crystal, space group, case, method, E_surf [J/m2]
φ-AgIn2 (101), I4/mcm, 8.7 Å film, PET-MAD-S 1.6 (machine-learned potential), 0.55
C1 Mo1 W1 (11-20), P3m1, 6.1 Å film, DFT-PBEsol, 3.51
Co1 Ni1 Si4 (100), C2/m, 12.4 Å film, DFT-PBE, 1.30
dititanium nitride (001), I41/amd, 10.9 Å film, PET-OMat-S (machine-learned potential), 1.85